Simulation summary

When tetragonal GaIn2PSb2 [I-4m2] (-1% uniaxial strain along [001]) is calculated with GGA-PBEsol (remark: without LO-TO splitting), the highest optical phonon frequency at Γ is 284 cm^-1.
We ran MACE-MPA-0 (machine-learned potential) on Hg4Zn4S5Se3 [Cm] (remark: without LO-TO splitting) and found that its highest optical phonon frequency at Γ is 285 cm^-1.
When rhombohedral Cs2FBr [R-3m] (on the lattice of Cs2FCl) is calculated with GGA-PBE (remark: without LO-TO splitting), the highest optical phonon frequency at Γ is 150 cm^-1.
We ran GGA-PBEsol on CaCl2-type CaBr2 [Pnnm] (remark: without LO-TO splitting) and found that its highest optical phonon frequency at Γ is 212 cm^-1.
We ran PBE+D3(BJ) on rhombohedral lithium bismuth oxide LiBiO2 [R-3m] (remark: without LO-TO splitting) and found that its highest optical phonon frequency at Γ is 412 cm^-1.
We ran PET-MAD-S 1.6 (machine-learned potential) on orthorhombic silver copper tantalum sulfide AgCuTa2S6 [Cmmm] (remark: without LO-TO splitting) and found that its highest optical phonon frequency at Γ is 422 cm^-1.
When zinc-blende tantalum monocarbide (+6.75% shear strain between [001] and [110]) is calculated with GGA-PBE (remark: without LO-TO splitting), the highest optical phonon frequency at Γ is 633 cm^-1.
When tetragonal Ba2AlNbO6 (barium aluminum niobate) [P4/mmm] is calculated with MACE-MPA-0 (machine-learned potential) (remark: without LO-TO splitting), the highest optical phonon frequency at Γ is 631 cm^-1.